Calculated properties

| Compound | Symmetry | Theory | Formation enthalpy [eV atom⁻¹] |
|---|---|---|---|
| NaLiTl | P-3m1 | r²SCAN | -0.16 |
| Co3ZrB2 | P6/mmm | r²SCAN | -0.47 |